F4̄3m ZnTe(110)/I4̄2d CuGaTe₂(110) by r²SCAN+rVV10 with dielectric-dependent hybrid r²SCAN band edges (remark: this method missed its lab check) => CBM of ZnTe relative to CuGaTe₂ 0.55 eV
F4̄3m GaP(110)/F4̄3m AlP(110) by HSE06 (remark: this method missed its lab check) => CBM of GaP relative to AlP 0.54 eV
F4̄3m CdS(110)/F4̄3m InP(110) by HSE06 (remark: this method missed its lab check) => CBM of CdS relative to InP -0.18 eV; vs experiment: the interface of CdS with InP: conduction band offset 0.56 eV (InP's edge is the higher)
P4̄m2 CdZnTe₂(100) [zincblende (110)]/R3̄m TlBiTe₂(101̄4) by r²SCAN+rVV10 with HSE06 band edges => CBM of CdZnTe₂ relative to TlBiTe₂ 1.27 eV
F4̄3m ZnS(110)/Fd3̄m Si(110) by r²SCAN+rVV10 with dielectric-dependent hybrid r²SCAN band edges (remark: this method missed its lab check) => CBM of ZnS relative to Si 0.91 eV
F4̄3m CdTe(110)/F4̄3m InSb(110) by HSE06 (remark: this method missed its lab check) => CBM of CdTe relative to InSb 0.45 eV
I4̄2d CuAlSe₂(110)/F4̄3m AlP(110) by r²SCAN+rVV10 (remark: this method missed its lab check) => CBM of CuAlSe₂ relative to AlP 0.33 eV
F4̄3m InP(100)/F4̄3m InAs(100), lattice match 4 by r²SCAN+rVV10 with HSE06 band edges (remark: this method missed its lab check) => CBM of InP relative to InAs 0.71 eV; vs experiment: the interface of InP with InAs: conduction band offset 0.5 eV (InP's edge is the higher)